r2SCAN+D3(BJ) gives Bi3SbS2Te4 [Pm] a formation energy of -0.3 eV per atom. PET-OMAD-S+D3(BJ) (machine-learned potential) gives KNa2Au3As2 [R-3m] a bulk modulus K of 41 GPa. BEEF-vdW predicts that F_O in MgSc2ZrO [P2/m] (1 of 6 replaced) has an average DOS within approximately ±0.4 eV of the Fermi level of 0.712 states/eV per atom. r2SCAN+SOC predicts that Hg_Ga in Ti6Ga2N [P4/mmm] (1 of 8 replaced) has an average DOS within approximately ±0.4 eV of the Fermi level of 0.958 states/eV per atom. PBEsol+DMFT predicts that RuIr3Co (001) [C2/m] (10.1 Å thin film) has a largest screened d-shell local moment in the paramagnetic phase of 0.548 Bohr magnetons, an instantaneous d-shell moment (maximum over sites) of 1.638 Bohr magnetons and a quasiparticle mass enhancement of 1.393. PET-OMAD-S (machine-learned potential) predicts that SrScP (100) [P4/nmm] (4.2 Å thin film) has a surface formation energy of 0.6 J/m^2. LDA predicts that the (100) surface of SrAgTeF [P4/nmm] (8.6 Å film) (remark: doubtful: it includes the strain energy of another functional's geometry) has a surface formation energy of 0.7 J/m^2. PBE0 predicts that BeCd2HgTe4 [I-42m] has a V/N of 31 Å³/atom.